zero-bias MIM junction of FE Hf0.5Zr0.5O2(001) (Pca2_1) with Mo(110) on both sides, 8 cation planes thick, ordered alloy, bcc Mo strained to fit the film, abrupt single-domain model, polarization counted from cubic fluorite, with Nb in place of all the outermost cations and 1/2 O added for each outermost cation at its top interface, at the bottom electrode by PBEsol with a finer k-mesh on r2SCAN+rVV10 geometries (remark: the same calculation in r2SCAN+rVV10 missed its lab check; includes any change in the interface's bonding) → change in the electron barrier on polarization switching (pointing away from the electrode minus toward it) 0.18 eV
wurtzite Al0.67Sc0.33N(0001) film sandwiched between Zr-terminated ZrN(111) electrodes under short-circuit conditions, 8 cation planes in the film, cation-ordered with zigzag chains of the minority species, lattice mismatch taken up by straining the rock-salt ZrN, sharp-interface monodomain model by TASK on r2SCAN+rVV10 geometries (remark: the same calculation in r2SCAN+rVV10 missed its lab check; includes any change in the interface's bonding) → change in the electron barrier on polarization switching (pointing away from the electrode minus toward it) 0.43 eV
a shorted capacitor of polar (Pca21) Hf0.5Zr0.5O2 (001) between Ru(0001) electrodes, 8 cation planes thick, ordered alloy, hcp Ru strained to fit the film, abrupt single-domain model, polarization counted from cubic fluorite by PBEsol with a finer k-mesh on r2SCAN+rVV10 geometries (remark: the same calculation in r2SCAN+rVV10 missed its lab check; the electrode is strained by up to 5.9%; includes any change in the interface's bonding) → change in the electron barrier on polarization switching (pointing away from the electrode minus toward it) -0.19 eV
shorted SrRuO3(001)/BaTiO3(001)/SrRuO3(001) MFM stack (tetragonal P4mm ferroelectric, SrO electrode termination), 17 cation layers, TiO2-terminated, -0.6% biaxial strain, cubic perovskite SrRuO3 strained to match the film, abrupt interfaces, single domain by RPBE on r2SCAN+rVV10 geometries (remark: the same calculation in r2SCAN+rVV10 missed its lab check; sensitive to spin; a band edge may be pinned at the Fermi level; includes any change in the interface's bonding) → change in the electron barrier on polarization switching (pointing away from the electrode minus toward it) 0.82 eV
a shorted capacitor of tetragonal (P4mm) PbTiO3 (001) between SrO-ended SrRuO3(001) electrodes, 17 cation planes thick, ending in TiO2, cubic perovskite SrRuO3 strained to fit the film, abrupt single-domain model, with Sn in place of all the outermost cations at its top interface, at the bottom electrode by r2SCAN+rVV10 (remark: this method missed its lab check; sensitive to spin; a band edge is near the Fermi level in r2SCAN+rVV10, so carriers may spill into the film; carriers spilled into the film in r2SCAN+rVV10, so barriers and fields reflect a pinned band edge, not the interface; includes any change in the interface's bonding) → change in the electron barrier on polarization switching (pointing away from the electrode minus toward it) 1.54 eV, change in the electron barrier on polarization switching (pointing away from the electrode minus toward it, scaled to a thick film) 3.20 eV, effective screening length 0.154 Å
wurtzite AlN(0001) film sandwiched between N-terminated VN(111) electrodes under short-circuit conditions, single-domain film of 8 cation layers, sharp interfaces, rocksalt VN electrodes strained to the film lattice by spin-polarized r2SCAN+rVV10 on geometries relaxed without spin (remark: the same calculation in r2SCAN+rVV10 missed its lab check; the electrode is strained by up to 5.6%; an electrode reconstructed; includes any change in the interface's bonding) → change in the electron barrier on polarization switching (pointing away from the electrode minus toward it) -0.52 eV
a shorted capacitor of polar (Pca21) Hf0.5Zr0.5O2 (001) on Ti-ended TiN(111) and under W(110), 8 cation planes thick, ordered alloy, rock-salt TiN and bcc W strained to fit the film, abrupt single-domain model, polarization counted from cubic fluorite, at the bottom electrode by PBEsol on r2SCAN+rVV10 geometries (remark: the same calculation in r2SCAN+rVV10 missed its lab check; includes any change in the interface's bonding) → change in the electron barrier on polarization switching (pointing away from the electrode minus toward it) 0.52 eV
MFM capacitor at 0 V (ferroelectric: tetragonal P4mm PbTiO3 (001), both electrodes: Pt (001)), 16 cation planes thick, ending in TiO2 below and PbO above, fcc Pt strained to fit the film, abrupt single-domain model, at the top electrode by PBEsol with a finer k-mesh on r2SCAN+rVV10 geometries (remark: the same calculation in r2SCAN+rVV10 missed its lab check; a band edge is near the Fermi level in r2SCAN+rVV10, so carriers may spill into the film; includes any change in the interface's bonding) → change in the electron barrier on polarization switching (pointing away from the electrode minus toward it) 0.24 eV
short-circuited Pt(111)/wurtzite Al0.67Sc0.33N(0001)/Pt(111) capacitor, 6 cation layers thick, ordered alloy with minority cations in zigzag chains, fcc Pt strained to match the film, abrupt interfaces, single domain by spin-polarized r2SCAN+rVV10 on geometries relaxed without spin (remark: the same calculation in r2SCAN+rVV10 missed its lab check; the film is so thin that its interfaces distort its middle; includes any change in the interface's bonding) → change in the electron barrier on polarization switching (pointing away from the electrode minus toward it) -0.21 eV
NbN(110)/wz-AlN(0001)/NbN(110) stack in short circuit, single-domain film of 8 cation layers, sharp interfaces, rocksalt NbN electrodes strained to the film lattice by PBEsol on r2SCAN+rVV10 geometries (remark: the same calculation in r2SCAN+rVV10 missed its lab check; includes any change in the interface's bonding) → change in the electron barrier on polarization switching (pointing away from the electrode minus toward it) 0.65 eV
a shorted capacitor of wurtzite Al0.67Sc0.33N (0001) on Pt(111) and under Ti-ended TiN(111), 8 cation planes thick, ordered alloy with zigzag chains of the rarer cation, fcc Pt and rock-salt TiN strained to fit the film, abrupt single-domain model, at the top electrode by LDA on r2SCAN+rVV10 geometries (remark: the same calculation in r2SCAN+rVV10 missed its lab check; the top electrode is strained by up to 5.6%; includes any change in the interface's bonding) → change in the electron barrier on polarization switching (pointing away from the electrode minus toward it) -0.88 eV
TiN(001)/P4mm-BaTiO3(001)/TiN(001) capacitor under short-circuit boundary conditions, 17 cation planes thick, ending in TiO2, rock-salt TiN strained to fit the film, abrupt single-domain model by RPBE on r2SCAN+rVV10 geometries (remark: the same calculation in r2SCAN+rVV10 missed its lab check; the electrode is strained by up to 6.1%; carriers spilled into the film in r2SCAN+rVV10, so barriers and fields reflect a pinned band edge, not the interface; includes any change in the interface's bonding) → change in the electron barrier on polarization switching (pointing away from the electrode minus toward it) 0.18 eV
MFM capacitor at 0 V (ferroelectric: tetragonal P4mm KNbO3 (001), both electrodes: Rh (001)), 17 cation planes thick, ending in KO, fcc Rh strained to fit the film, abrupt single-domain model by PBEsol on r2SCAN+rVV10 geometries (remark: the same calculation in r2SCAN+rVV10 missed its lab check; a band edge is near the Fermi level in r2SCAN+rVV10, so carriers may spill into the film; includes any change in the interface's bonding) → change in the electron barrier on polarization switching (pointing away from the electrode minus toward it) 0.56 eV
tetragonal P4mm PbTiO3(001) slab between two Co-terminated CoAl(001) contacts held at the same potential, abrupt interfaces, CsCl-type CoAl strained to match a single-domain, TiO2-terminated film of 17 cation planes by PBEsol on r2SCAN+rVV10 geometries (remark: the same calculation in r2SCAN+rVV10 missed its lab check; carriers spilled into the film in r2SCAN+rVV10, so barriers and fields reflect a pinned band edge, not the interface; includes any change in the interface's bonding) → change in the electron barrier on polarization switching (pointing away from the electrode minus toward it) 1.00 eV
a shorted capacitor of tetragonal (P4mm) PbTiO3 (001) between TiN(001) electrodes, 17 cation planes thick, ending in PbO, rock-salt TiN strained to fit the film, abrupt single-domain model by TASK on r2SCAN+rVV10 geometries (remark: the same calculation in r2SCAN+rVV10 missed its lab check; the electrode is strained by up to 8.1%; carriers spilled into the film in r2SCAN+rVV10, so barriers and fields reflect a pinned band edge, not the interface; includes any change in the interface's bonding) → change in the electron barrier on polarization switching (pointing away from the electrode minus toward it) -0.07 eV
wurtzite Al0.67Sc0.33N(0001) film sandwiched between Ti-terminated TiN(111) electrodes under short-circuit conditions, 8 cation planes thick, ordered alloy with zigzag chains of the rarer cation, rock-salt TiN strained to fit the film, single domain, with 1/3 N added for each outermost cation at its top interface, at the bottom electrode by PBEsol with a finer k-mesh on r2SCAN+rVV10 geometries (remark: the same calculation in r2SCAN+rVV10 missed its lab check; the electrode is strained by up to 5.6%; an interface reacted; carriers spilled into the film in r2SCAN+rVV10, so barriers and fields reflect a pinned band edge, not the interface; includes any change in the interface's bonding) → change in the electron barrier on polarization switching (pointing away from the electrode minus toward it) -1.09 eV
a shorted capacitor of polar (Pca21) Hf0.5Zr0.5O2 (001) between RuAl(110) electrodes, 8 cation planes thick, ordered alloy, CsCl-type RuAl strained to fit the film, abrupt single-domain model, polarization counted from cubic fluorite by LDA on r2SCAN+rVV10 geometries (remark: the same calculation in r2SCAN+rVV10 missed its lab check; includes any change in the interface's bonding) → change in the electron barrier on polarization switching (pointing away from the electrode minus toward it) 0.12 eV
a shorted capacitor of polar (Pca21) HfO2 (001) between V(110) electrodes, 8 cation planes thick, bcc V strained to fit the film, abrupt single-domain model, polarization counted from cubic fluorite by r2SCAN+rVV10 (remark: this method missed its lab check; includes any change in the interface's bonding) → change in the electron barrier on polarization switching (pointing away from the electrode minus toward it) 0.37 eV, change in the electron barrier on polarization switching (pointing away from the electrode minus toward it, scaled to a thick film) 0.40 eV, effective screening length 0.032 Å
wurtzite GaN(0001) film sandwiched between N-terminated NbN(111) electrodes under short-circuit conditions, single-domain film of 8 cation layers, sharp interfaces, rocksalt NbN electrodes strained to the film lattice by r2SCAN+rVV10 (remark: this method missed its lab check; includes any change in the interface's bonding) → change in the electron barrier on polarization switching (pointing away from the electrode minus toward it) 0.44 eV, change in the electron barrier on polarization switching (pointing away from the electrode minus toward it, scaled to a thick film) 0.44 eV, effective screening length 0.015 Å
orthorhombic (Pca2_1) ZrO2(001) ferroelectric capacitor with Ta-terminated TaN(111) electrodes at zero bias, film thickness 8 cation planes, misfit strain taken up by rock-salt TaN, sharp interfaces, no domain walls, P measured from cubic fluorite by PBEsol with a finer k-mesh on r2SCAN+rVV10 geometries (remark: the same calculation in r2SCAN+rVV10 missed its lab check; an electrode reconstructed; includes any change in the interface's bonding) → change in the electron barrier on polarization switching (pointing away from the electrode minus toward it) -0.52 eV
a shorted capacitor of wurtzite AlN (0001) between Pt(110) electrodes, 8 cation planes thick, fcc Pt strained to fit the film, abrupt single-domain model by PBEsol on r2SCAN+rVV10 geometries (remark: the same calculation in r2SCAN+rVV10 missed its lab check; an electrode reconstructed; includes any change in the interface's bonding) → change in the electron barrier on polarization switching (pointing away from the electrode minus toward it) 0.14 eV
short-circuited Zr/wz-Al0.75Sc0.25N/Zr heterostructure with all layers (0001)-oriented, thickness: 8 cation planes, alloy ordering: zigzag chains of the minority cation, electrodes: hcp Zr strained to the film, domain state: single by LDA on r2SCAN+rVV10 geometries (remark: the same calculation in r2SCAN+rVV10 missed its lab check; an interface reacted; includes any change in the interface's bonding) → change in the electron barrier on polarization switching (pointing away from the electrode minus toward it) -0.80 eV
tetragonal P4mm PbTiO3(001) slab between two Ir-terminated IrAl(001) contacts held at the same potential, 16 cation planes thick, ending in TiO2 below and PbO above, CsCl-type IrAl strained to fit the film, abrupt single-domain model, at the top electrode by LDA on r2SCAN+rVV10 geometries (remark: the same calculation in r2SCAN+rVV10 missed its lab check; the electrode is strained by up to 8.3%; carriers spilled into the film in r2SCAN+rVV10, so barriers and fields reflect a pinned band edge, not the interface; includes any change in the interface's bonding) → change in the electron barrier on polarization switching (pointing away from the electrode minus toward it) -0.01 eV
MFM capacitor at 0 V (ferroelectric: tetragonal P4mm KNbO3 (001), both electrodes: Pd (001)), 17 cation planes thick, ending in KO, fcc Pd strained to fit the film, abrupt single-domain model by RPBE on r2SCAN+rVV10 geometries (remark: the same calculation in r2SCAN+rVV10 missed its lab check; includes any change in the interface's bonding) → change in the electron barrier on polarization switching (pointing away from the electrode minus toward it) 0.69 eV
MFM capacitor at 0 V (ferroelectric: tetragonal P4mm BaTiO3 (001), both electrodes: Pd (001)), 17 cation planes thick, ending in BaO, fcc Pd strained to fit the film, abrupt single-domain model by r2SCAN+rVV10 (remark: this method missed its lab check; includes any change in the interface's bonding) → change in the electron barrier on polarization switching (pointing away from the electrode minus toward it) 0.30 eV, change in the electron barrier on polarization switching (pointing away from the electrode minus toward it, scaled to a thick film) 0.33 eV, effective screening length 0.043 Å
MFM capacitor at 0 V (ferroelectric: tetragonal P4mm BaTiO3 (001), both electrodes: Pt (001)), 13 cation planes thick, ending in BaO, fcc Pt strained to fit the film, abrupt single-domain model by TASK on r2SCAN+rVV10 geometries (remark: the same calculation in r2SCAN+rVV10 missed its lab check; includes any change in the interface's bonding) → change in the electron barrier on polarization switching (pointing away from the electrode minus toward it) -0.48 eV
zero-bias MIM junction of FE Hf0.5Zr0.5O2(001) (Pca2_1) with Cu(110) on both sides, 8 cation layers, ordered cation arrangement, fcc copper pseudomorphic to the film, single ferroelectric domain, abrupt junctions, P relative to centrosymmetric cubic fluorite by RPBE on r2SCAN+rVV10 geometries (remark: the same calculation in r2SCAN+rVV10 missed its lab check; includes any change in the interface's bonding) → change in the electron barrier on polarization switching (pointing away from the electrode minus toward it) -0.11 eV
zero-bias MIM junction of FE Hf0.5Zr0.5O2(001) (Pca2_1) with W(110) on both sides, bcc tungsten constrained to the film's in-plane cell, ordered alloy 8 cationic layers thick held at +1% biaxial strain, one domain, sharp interfaces, polarization defined against the cubic fluorite parent by PBEsol with a finer k-mesh on r2SCAN+rVV10 geometries (remark: the same calculation in r2SCAN+rVV10 missed its lab check; includes any change in the interface's bonding) → change in the electron barrier on polarization switching (pointing away from the electrode minus toward it) -0.27 eV
a shorted capacitor of polar (Pca21) ZrO2 (001) between Ag(111) electrodes, 8 cation planes thick, fcc Ag strained to fit the film, abrupt single-domain model, polarization counted from cubic fluorite by LDA on r2SCAN+rVV10 geometries (remark: the same calculation in r2SCAN+rVV10 missed its lab check; the electrode is strained by up to 5.3%; includes any change in the interface's bonding) → change in the electron barrier on polarization switching (pointing away from the electrode minus toward it) 0.17 eV
orthorhombic (Pca2_1) Hf0.5Zr0.5O2(001) ferroelectric capacitor with Ti-terminated TiN(111) electrodes at zero bias, 8 cation planes thick, ordered alloy, rock-salt TiN strained to fit the film, abrupt single-domain model, polarization counted from cubic fluorite, with 1/6 O removed for each outermost cation at its top interface, at the top electrode by r2SCAN+rVV10 (remark: this method missed its lab check; a band edge is near the Fermi level in r2SCAN+rVV10, so carriers may spill into the film; includes any change in the interface's bonding) → change in the electron barrier on polarization switching (pointing away from the electrode minus toward it) 0.53 eV, change in the electron barrier on polarization switching (pointing away from the electrode minus toward it, scaled to a thick film) 0.60 eV, effective screening length 0.049 Å
wurtzite AlN(0001) capacitor with W-terminated WN(0001) electrodes under short-circuit boundary conditions, 8 cation layers thick, NiAs-type WN strained to match the film, abrupt interfaces, single domain by TASK on r2SCAN+rVV10 geometries (remark: the same calculation in r2SCAN+rVV10 missed its lab check; includes any change in the interface's bonding) → change in the electron barrier on polarization switching (pointing away from the electrode minus toward it) -0.76 eV
orthorhombic (Pca2_1) HfO2(001) ferroelectric capacitor with Ti-terminated TiN(111) electrodes at zero bias, film thickness 8 cation planes, misfit strain taken up by rock-salt TiN, sharp interfaces, no domain walls, P measured from cubic fluorite by TASK on r2SCAN+rVV10 geometries (remark: the same calculation in r2SCAN+rVV10 missed its lab check; includes any change in the interface's bonding) → change in the electron barrier on polarization switching (pointing away from the electrode minus toward it) 0.02 eV